DFT results

- SeS2 (C2), no spin: DFT (PBE) formation enthalpy 0.05 eV/atom
- orthorhombic ScRhSiH (Pnma): DFT (r2SCAN) formation enthalpy -0.87 eV/atom